gallium sesquioxide (P-1, #2), neutral vacancy on the oxygen sublattice (V_{O}) (site 1 of 3), periodic cell with 30 atoms
functional: PBE
average outward displacement of the defect's nearest neighbors: -0.089 Å
maximum displacement of a host atom from its unrelaxed position: 0.247 Å